First-principles data

HfTiC (R3m), +1.5% biaxial strain in the (10-10) plane, other dimensions held; optB86b-vdW; density of states within about 0.2 eV of the Fermi level: 0.620 states/eV per atom; mean Fermi velocity: 3.091 10⁵ m/s
TiW (P3m1); GGA-PBEsol; computed band gap: 0.00 eV